Simulation summary

- WMoO6 (P4/nmm), V substituting for W, 1 in 4: PBEsol unit-cell edge length a 5.277 Å, unit-cell parameter c 7.965 Å, ⟨d⟩ from the doped site to its 5 NNs 1.837 Å, relative change in volume per atom -0.596 %